Computed values

Within r2SCAN, the (111) surface of CaTiN2 (I-42d) is found to have a specific surface energy of 1.74 J/m^2.